{"formula": "ScAgZn2", "sg": "F-43m", "case": "(110) surface, 4.5 Å film", "xc": "HSE06 hybrid DFT", "work function [eV]": 4.0}
{"formula": "Ge2SnSiO8", "sg": "Imm2, no. 44", "xc": "MACE-MPA-0 (machine-learned potential)", "bulk modulus K [GPa]": 211}